Simulation summary

delta-titanium hydride, (111)-oriented surface, 17.9 Å film; DFT-PBEsol; work function: 4.24 eV
α-tungsten disilicide, (001)-oriented surface, 11.7 Å film; AM05; work function: 4.43 eV; vs measured: WSi2 (I4/mmm): work function 4.7 eV (approximate mid-value of reported values)